{"compound": "GdLa2O3", "system": "(10-10) film, about 9 Å thick (on the ordered crystal's own axes), with Lu for the outermost La", "method": "DFT-PBEsol", "⟨d_NN⟩ [angstrom]": 2.290, "thickness between the outermost atoms [angstrom]": 7.439, "first-neighbor distance from a substitutional site to the film's host atoms [angstrom]": 2.224}
{"compound": "famatinite-type In₀.₂₅Ga₀.₇₅N(100) surface", "system": "6.9 Å slab", "method": "r2SCAN+rVV10", "E_vac − E_CBM [eV]": 4.81}
{"compound": "Rh₄Zn₃Sb", "space_group": "I4/mmm", "system": "Cd replacing Sb, 1 out of 4", "method": "MS1", "N(E) within ~0.4 eV of E_F [states/eV per atom]": 0.296}
{"compound": "monoclinic yttria(001) surface", "system": "5.6 Å slab", "method": "DFT-r2SCAN", "ionization potential (IP) [eV]": 3.07}